Simulation summary

| Crystal | Space group | Method | Result |
|---|---|---|---|
| AgGa₄Pd₃Y₂ | P-4m2 | r²SCAN | unscreened free-electron (Drude) plasma energy 5.10 eV; minimum unscreened ħω_p over polarizations 3.43 eV; energy of the lowest-lying plasmon 13.03 eV; plasmonic figure of merit −ε′/ε″ at 633 nm 0.93; solar absorptance α_s (opaque) 31 %; VLT (10 nm film) 39 % |
| Mg₃Zn₁₃ | Amm2 | r²SCAN | unscreened free-electron (Drude) plasma energy 8.46 eV; energy of the lowest-lying plasmon 12.01 eV; plasmonic figure of merit −ε′/ε″ at 633 nm 3.3; solar absorptance α_s (opaque) 10 %; VLT (10 nm film) 20 %; hyperbolic window width 0.00 eV |
| AgAl₃La₂Pd₄ | P-4m2 | r²SCAN | unscreened free-electron (Drude) plasma energy 4.64 eV; minimum unscreened ħω_p over polarizations 3.40 eV; energy of the lowest-lying plasmon 11.22 eV; plasmonic figure of merit −ε′/ε″ at 633 nm 0.63; solar absorptance α_s (opaque) 34 %; VLT (10 nm film) 37 % |
| GaMo₂Ti | Ama2 | r²SCAN | unscreened free-electron (Drude) plasma energy 3.05 eV; minimum unscreened ħω_p over polarizations 2.80 eV; energy of the lowest-lying plasmon 20.47 eV; solar absorptance α_s (opaque) 39 %; VLT (10 nm film) 16 %; hyperbolic window width 0.00 eV |
| DyIrSi | Pnma | r²SCAN | unscreened free-electron (Drude) plasma energy 2.77 eV; minimum unscreened ħω_p over polarizations 2.33 eV; energy of the lowest-lying plasmon 17.95 eV; solar absorptance α_s (opaque) 53 %; VLT (10 nm film) 32 %; hyperbolic window width 0.00 eV |
| MgCoNi | Imma | r²SCAN | unscreened free-electron (Drude) plasma energy 5.66 eV; minimum unscreened ħω_p over polarizations 5.06 eV; energy of the lowest-lying plasmon 11.96 eV; plasmonic figure of merit −ε′/ε″ at 633 nm 0.59; solar absorptance α_s (opaque) 32 %; VLT (10 nm film) 25 % |
| CrFe₆Ge | Pm-3 | r²SCAN | unscreened free-electron (Drude) plasma energy 3.96 eV; energy of the lowest-lying plasmon 19.22 eV; plasmonic figure of merit −ε′/ε″ at 633 nm 0.20; solar absorptance α_s (opaque) 38 %; VLT (10 nm film) 17 %; average interband ε₂ between 800 and 2500 nm 44 |
| Al₅S₈Zn | F-43m | r²SCAN | unscreened free-electron (Drude) plasma energy 3.18 eV; energy of the lowest-lying plasmon 1.42 eV; width of the transparency window above the plasmon 1.34 eV; solar absorptance α_s (opaque) 68 %; VLT (10 nm film) 94 %; average interband ε₂ between 800 and 2500 nm 1.7 |